Calculated properties

tetragonal AcRePO in P4/nmm was studied in HSE06, where its calculated energy band gap equals 0.00 eV.
monoclinic La6BiSe5 in C2/m was studied in r²SCAN+rVV10, where its calculated energy band gap equals 0.00 eV.